[r2SCAN+rVV10] trigonal sodium zinc indium chloride (NaZnInCl6) (P-31c, trigonal): Zn 3d orbital occupancy per atom = 10, DOS-weighted average of E − E_VBM over occupied Zn 3d states = -4.67 eV, In 5s orbital occupancy per atom = 0.8, DOS-weighted average of E − E_VBM over occupied In 5s states = -6.03 eV, In 5p orbital occupancy per atom = 1.4, Cl 3p orbital occupancy per atom = 5.5